Calculations on a sheet of trigonal CdPb2I6 in P-31m (number of layers: 1) with HSE12 yield an electron affinity (EA) of 3.37 eV.
Calculations on trigonal PbCs2F6 in P-3m1 with PET-MAD-S 1.6+D3(BJ) (machine-learned potential) yield a volume per atom of 19.4 Å³ per atom.